Computed values

Experiment gives SiO2 (amorphous, fused silica) at ambient pressure a band gap of 9.0 eV (298 K). With HSEsol, we obtain for α-cristobalite silicon dioxide (space group P4_32_12) (under an applied pressure of 7.5 GPa) a calculated band gap of 7.6 eV.